According to RPBE, the Na2PtAu3 (10-11) surface in No. 166 has an adsorption energy of whole O2 in RPBE of -0.27 eV.
According to RPBE, the (111) surface of CoPt2Zn in P4/mmm has an adsorption energy of whole O2 in RPBE of -0.82 eV.
According to RPBE, the (001) surface of Ni7Pd3Au2 in P-1 has an adsorption energy of whole O2 in RPBE of -0.22 eV.
According to RPBE, the Co3Pt5 (221) surface in No. 65 has an adsorption energy of whole O2 in RPBE of -0.80 eV.
According to RPBE, the Sc5Hg2B8 (0001) surface in No. 164 has an adsorption energy of whole O2 in RPBE of -0.12 eV.